Simulation summary

Formula	System	Method	Remark	0 K thermochemical threshold energy [eV]
gas-phase ion-pair dissociation e⁻ + RuClBr → RuCl⁺ + Br⁻ + e⁻	-	ωB97M-V//ωB97X-D3(BJ)	not checked against measurements	8.25
gas-phase dissociative ionization e⁻ + Zr(OtBu)3 → Zr(OtBu)2 + OtBu⁺ (rearranged) + 2 e⁻	-	B2GP-PLYP-D3(BJ)//ωB97X-D3(BJ)	not checked against measurements	11.26
gas-phase negative ion formation via e⁻ + ZnHCl → ZnCl⁻ + H	-	B2GP-PLYP-D3(BJ)//ωB97X-D3(BJ)	not checked against measurements	1.18
the gas-phase dissociative electron attachment e⁻ + FeOBr → FeBr⁻ + O	-	B2GP-PLYP-D3(BJ)//ωB97X-D3(BJ)	not checked against measurements	3.11
the gas-phase dissociative electron attachment e⁻ + VO2 → VO⁻ + O	-	r2SCAN-D4//ωB97X-D3(BJ)	not checked against measurements	4.95
gas-phase dissociative electron attachment e⁻ + ScCl2(NEtMe) → ScCl(NEtMe)⁻ (rearranged) + Cl	-	B2GP-PLYP-D3(BJ)//ωB97X-D3(BJ)	not checked against measurements	4.52
gas-phase ion-pair formation e⁻ + Ir(acac) → Ir⁺ + acac⁻ + e⁻	acac: acetylacetonato	PBE0-D3(BJ)//ωB97X-D3(BJ)	not checked against measurements; includes a large, rough spin-orbit shift; a ground state's spin is unsure	9.32
gas-phase negative ion formation via e⁻ + CoCl(CO)2 → Co(CO)2⁻ + Cl	-	B2GP-PLYP-D3(BJ)//ωB97X-D3(BJ)	not checked against measurements; a ground state's spin is unsure	3.42
dissociative (e,2e) reaction of gas-phase InClI2 leading to neutral InClI and the I⁺ ion	-	B2GP-PLYP-D3(BJ)//ωB97X-D3(BJ)	not checked against measurements	12.86
the gas-phase dissociative ionization e⁻ + PHBr → PH + Br⁺ + 2 e⁻	-	PBE0-D3(BJ)//ωB97X-D3(BJ)	not checked against measurements	14.57
OH⁻ + La DEA channel of gaseous La(OH)	-	CCSD(T)//ωB97X-D3(BJ)	not checked against measurements; spin-contaminated; an atom's spin-orbit lowering may be too small	3.66
dipolar dissociation (DD) channel e⁻ + GaCl(NH2) → [NH2]⁻ + [GaCl]⁺ + e⁻ (gas phase)	-	CCSD(T)//ωB97X-D3(BJ)	not checked against measurements	10.58
the gas-phase ion-pair formation e⁻ + IrOF2 → IrF2⁺ + O⁻ + e⁻	-	r2SCAN-D4//ωB97X-D3(BJ)	not checked against measurements	13.47
gas-phase ion-pair formation e⁻ + InH2(SiMe3) → InH2⁻ + SiMe3⁺ + e⁻	-	B2GP-PLYP-D3(BJ)//ωB97X-D3(BJ)	not checked against measurements	7.55
the gas-phase dissociative ionization e⁻ + SiMe3(NiPr2) → SiMe3⁺ + NiPr2 + 2 e⁻	-	r2SCAN-D4//ωB97X-D3(BJ)	not checked against measurements	9.83
gas-phase dissociative electron attachment e⁻ + RhCp(cod) → RhCp⁻ + cod	cod: 1,5-cyclooctadiene	B2GP-PLYP-D3(BJ)//ωB97X-D3(BJ)	not checked against measurements	3.57